{"formula": "beta-Ga2O3", "sg": "C2/m", "case": "Si on Ga's site next to Zn on Ga's site, charge +1, spin 1/2, on the Ga site with 4 O at a mean 1.84 Å and the Ga site with 4 O at a mean 1.84 Å, about C1 symmetry, nucleus: Zn with 4 O at 1.88 to 2.02 Å, part of the defect, 2.02 Å from the atom with the most spin", "xc": "DD-PBE0 on HSE06 geometries", "remark": "the isotropic part lacks core polarization", "isotropic ⁶⁷Zn hyperfine coupling a [MHz]": -11.9, "axial ⁶⁷Zn hyperfine coupling b (A∥ = a + 2b) [MHz]": -1.10}
{"formula": "Mg-doped tetragonal (P42/nmc) HfO₂ with Mg on 6.25% of cation sites and compensating vacancies on 3.12% of O sites", "case": "in-plane cell vectors of the polar phase's (111) plane scaled by -2% biaxial strain, own orientation of lowest energy, one special quasi-random Hf₃₀Mg₂O₆₂ cell", "xc": "r2SCAN+rVV10", "remark": "not checked against measurements; the tetragonal cell is distorted, and is tetragonal only on average", "mean optical permittivity": 4.52}
{"formula": "hafnium(IV) silicate", "sg": "I4₁/amd, tetragonal", "case": "nitrogen on the oxygen site (NO), net spin moment: 1 μB for charge +2, 0 μB for charge +1, metastable defect configuration for charge +1", "xc": "DD-r2SCAN", "remark": "one charge is never the lowest (negative U); the same atoms are lower as another defect", "transition level above valence band (+2/+1) [eV]": 2.26, "transition level below conduction band (+2/+1) [eV]": 6.33}
{"formula": "4H-SiC(0001) fully OH-covered, one OH per top Si atom", "case": "reaction O-H* + Si2Cl6 → O-Si(SiCl3)Cl2* + HCl (first ligand exchange; SiCl3 = trichlorosilyl), simulation cell of area 0.98 nm²", "xc": "transition-state theory on rev-vdW-DF2//r2SCAN+rVV10", "remark": "r2SCAN+rVV10 missed its lab check on barriers; on the hexagonally stacked one of this polytype's two terraces", "log10 of the rate of crossing the barrier in s⁻¹ (from the gas at 1 Torr, per free site, 100 °C)": -17.0, "log10 of the rate of crossing the barrier in s⁻¹ (from the gas at 1 Torr, per free site, 200 °C)": -13.6, "log10 of the rate of crossing the barrier in s⁻¹ (from the gas at 1 Torr, per free site, 300 °C)": -11.4, "log10 of the rate of crossing the barrier in s⁻¹ (from the gas at 1 Torr, per free site, 400 °C)": -9.7, "log10 of the rate constant of crossing the barrier in s⁻¹ (from the adsorbed state, 100 °C)": -10.3, "log10 of the rate constant of crossing the barrier in s⁻¹ (from the adsorbed state, 200 °C)": -5.7}
{"formula": "monoclinic hafnium(IV) oxide", "case": "complex of tantalum on the hafnium site and a hydrogen interstitial (Ta_Hf–Hᵢ), charge -1, spin 1/2, about C1 symmetry, nucleus: H with 1 Ta at 1.79 Å and 1 Hf at 2.18 Å, part of the defect, 1.79 Å from the atom with the most spin", "xc": "DD-PBE0 on HSE06 geometries", "isotropic ¹H hyperfine coupling a [MHz]": -23.1, "axial ¹H hyperfine coupling b (A∥ = a + 2b) [MHz]": 7.32, "net spin on the atom (in its Voronoi cell) [electrons]": 0.004}
{"formula": "monolayer of WSe2", "case": "one impact of a neutral 5 eV H atom, incident along the normal, aimed at a point 0.1 Å from the highest W atom, on a line that passes 1.84 Å from Se at the top and 1.87 Å from Se at the top, slab at 0 K, at the moment of the greatest force on the projectile", "xc": "HSE06 on r2SCAN geometries", "remark": "not checked against measurements; one trajectory, not a mean", "potential energy (relative to the slab at rest and the projectile far away) [eV]": 5.00}
{"formula": "OH-terminated α-cristobalite SiO₂(101) with 4.9 single Si-OH groups per nm²", "case": "band of the symmetric Mo-Cl stretch of Cl bonded to Mo (one mode per cell) at the reacting site before the step O-MoCl4* + SiH4 → O-MoHCl3* + SiH3Cl (earlier: MoCl5 binds at O-H and loses Cl as HCl), simulation cell of 1.6 nm²", "xc": "PBEsol", "mean length of the stretching bonds [Å]": 2.244}
{"formula": "amorphous In-Ga-Zn oxide (In:Ga:Zn = 1:3:2)", "case": "O atom (bonded to 1 In, 1 Ga and 1 Zn; 3.26 Å from the defect) at interstitial H (charge +1; as a hydroxyl; nearest metals Ga at 2.3 Å, Zn at 2.4 Å, Zn at 2.5 Å, Zn at 2.7 Å and Ga at 2.9 Å)", "xc": "HSE06 on r2SCAN geometries", "remark": "such values missed their lab check; a learned potential made the glass; includes a lasting rearrangement of the glass", "quadrupole coupling C_Q of ¹⁷O [MHz]": 6.64}